RhAsSe (P2₁3) / r2SCAN meta-GGA / shear modulus G: 92 GPa / Young's modulus E: 228 GPa
Hf2Os3Al (R-3m), (10-11) surface / r2SCAN meta-GGA / surface energy: 2.60 J m⁻²
Pb₁₅BeZr₁₆O₄₈ (Imm2) / r2SCAN meta-GGA / heat of formation: -2.71 eV atom⁻¹
La₄SnTe₃ (I4/mmm), (100) face / the study of adsorption in HSE06+D4 (starting from r²SCAN+rVV10's structures) / H adsorption energy (HSE06+D4): 0.07 eV
Gd₂Si₄CN₆ (P2₁/c) / r2SCAN meta-GGA (remark: the magnetic order is undecided) / total magnetic moment per atom: 0.00 μB/atom
KWSbO₆ (Ima2) / HSE06 hybrid DFT / calculated E_gap: 4.46 eV
ScMn₂Pt₉ (P4/mmm), (113) face / r2SCAN meta-GGA / workfunction: 4.99 eV
V5InC2 (Immm), (013) surface / r2SCAN meta-GGA / surface energy: 2.17 J m⁻²
ScPdZn (Cmcm), (011) face / r2SCAN meta-GGA / surface energy: 1.40 J m⁻²
spinel cadmium aluminum sulfide (Fd3̄m) / r²SCAN+rVV10 / density: 3.61 g/cm3 / decomposition energy (negative if stable): -26 meV per atom / energy of cohesion: 4.17 eV atom⁻¹ [lab value: density 3.65 g/cm³ (spinel, phase made at high pressure)]
RhSnS (Pbca) / G0W0 with spin-orbit coupling / calculated E_gap: 0.88 eV
TaCu3 (P4/mmm), (001) surface / r2SCAN meta-GGA / DFT-r2SCAN H₂O adsorption energy: -0.44 eV / DFT-r2SCAN NH₃ adsorption energy: -0.69 eV / E_ads(H₂O) − E_ads(NH₃) (r2SCAN): 0.252 eV